We ran ωB97M-V/C-PCM//B3LYP-D4 on the wet-etch step in which aqueous F⁻ breaks the Si-Ge bond of the SiGe cluster model SiH2(OH)-GeH3 (3 further explicit waters, etchant at 1 mol/L, associative path) (remark: this method missed its lab check) and found that its Gibbs free energy of the reactant complex relative to the separated reactants at 25 °C is 21.3 kJ/mol, its G_rel of the 1st intermediate (adduct, T = 25 °C, referenced to separated reactants) is 22.0 kJ/mol, its relative free energy of TS2 at 25 °C (Si-Ge cleavage, separated reactants taken as zero) is 21.3 kJ/mol, its G_rel of intermediate 2 after bond scission and attachment of a new group to the center (25 °C, reference: separated reactants) is 10.4 kJ/mol, its Gibbs energy ΔG of transition state 3 (hydrogen transfer step) with respect to infinitely separated reactants at 25 °C is 14.7 kJ/mol and its G_rel of the product complex (25 °C, reference: infinitely separated reactants) is -54.1 kJ/mol.
We ran transition-state theory on rev-vdW-DF2//r2SCAN+rVV10 on the reaction [C2H3O2]* + HfCp2Cl2 → Cl* + [C2H3O2]Hf(C5H5)2Cl* (HfCp2Cl2 = dichlorobis(cyclopentadienyl)hafnium) at a full inhibitor layer of acetic acid (bound by AcOH + OH* → C2H3O2* + H2O; 6.7 per nm²) on amorphous HfO2 with 6.7 OH per 100 Å² of surface (1.19 nm² cell, gas at 10 Pa) (remark: not checked against measurements; a higher saddle may lie on the way; an unconfirmed saddle; in the adsorbed product the ligand only bridges to the surface; one patch of a glass that a learned potential made; the product can fall back, so it assumes a further step that takes 1 s; with estimated vibrations) and found that its log10 of the site-normalised net rate (s⁻¹) at 150 °C, parallel reactions not considered is -20.4, its log10 of the site-normalised net rate (s⁻¹) at 250 °C, parallel reactions not considered is -19.4 and its log10 of the site-normalised net rate (s⁻¹) at 350 °C, parallel reactions not considered is -18.8.
We ran scalar-relativistic CCSD(T) on an isolated system of one neutral magnesium atom and one neutral copper atom (lowest electronic state found, classical scattering by the repulsive part of the potential, by centre-of-mass energy) (remark: not checked against measurements) and found that its transport cross section at 100 eV is 2.82 Å², its transport cross section at 300 eV is 1.68 Å², its transport cross section at 1000 eV is 0.801 Å² and its transport cross section at 3000 eV is 0.367 Å².
We ran harmonic transition-state theory on r2SCAN+rVV10//rev-vdW-DF2 on the reaction RuH(PF3)* → Ru(PF3)* + H* on Ru(0001) (remark: the same calculation in rev-vdW-DF2 missed its lab check on barriers; a bond is so stretched that an adsorbate may be little more than its pieces; a ligand is bound by another atom than usual) and found that its log10 of the forward rate constant in s⁻¹ at 200 °C is 11.3, its log10 of the forward rate constant in s⁻¹ at 300 °C is 11.6, its log10 of the forward rate constant in s⁻¹ at 400 °C is 11.8 and its 300 °C reverse rate constant per site at unit coverages, log10(k/s⁻¹) is 10.1.
When the halfway point of 1/6[11-2] slip on the (111) plane in random fcc Al0.917Si0.083 (without segregation) is calculated with r²SCAN (remark: rough), the rigid-body expansion along the fault-plane normal is 0.11 Å.
We ran PBE0-D3(BJ) on the gas-phase reaction In(NEtMe)3 → InH(NEtMe)2 + MeN=CHMe and found that its magnitude of the imaginary frequency at the transition state is 800 cm-1, its C-H distance of the breaking bond at the TS is 1.620 Å, its In-N distance of the breaking bond at the TS is 2.260 Å and its length of the incipient In-H bond at the first-order saddle point is 1.918 Å.
When oxygen atom at a regular site near the amorphous Al2O3/amorphous InGaZnO4 interface (3.8 Å into the amorphous InGaZnO4 from interface 1, total charge +1, reaction: O-H → H on another O, sought towards the channel's middle) is calculated with HSE06 + transition-state theory with a kT/h prefactor (remark: one path at one site in one model; the reactants have a lower arrangement; not checked against measurements), the log10 of the forward rate constant (s⁻¹) from the ZPE-corrected barrier at 125 °C is 7.6 and the log10 of the forward rate constant (s⁻¹) from the ZPE-corrected barrier at 400 °C is 10.0.
When the band of the bend of OH bonded to two Al (the 4th highest in wavenumber of 5 such; one mode per cell) at the reacting site after the step O-H* + MoCl5 → O-MoCl4* + HCl on surface-hydroxylated α-Al2O3(0001) with bridge-bonded OH at an areal density of 15.3 nm⁻² (1.4 nm² cell) is calculated with rev-vdW-DF2 (remark: not checked against measurements; the product may have lower forms), the IIR per cell (E ⊥ surface) is 20 km/mol.
We ran RPBE//rev-vdW-DF2 on the loss of one H atom from adsorbed CH3O to the Ni/Si-terminated NiSi(111) surface, leaving HCHO* and H* and found that its Ea from the adsorbed reactant is 1.70 eV.
When the B_Si-H_i associate in α-quartz SiO2 (charge 0, C1 symmetry, local vibrational mode: the highest of 7, mainly a stretch of O-H) is calculated with RPBE at r2SCAN's lattice, the wave number within the harmonic approximation is 3653 cm-1.
When Cr adatom on a free-standing graphene sheet with a C monovacancy edged by 3 N dopants, one on each rim site is calculated with RPBE on r2SCAN+rVV10 geometries (remark: the same calculation in r2SCAN+rVV10 missed its lab check; the saddle is unconfirmed), the saddle-point energy for permeation relative to the free atom is -1.30 eV and the ETS for penetration vs. adatom on the pristine sheet is -1.34 eV.
When initially clean Mo(100) after adsorption of 2.5 S atoms per nm² (0.79 nm² cell) is calculated with r2SCAN+rVV10 (remark: r2SCAN+rVV10's magnetism here may be an artefact), the mean atoms-in-molecules (AIM) charge by Bader partitioning for added S with Mo coordination number 5 is -1.09 e and the mean S-Mo bond length for added S bonded to 5 Mo is 2.515 Å.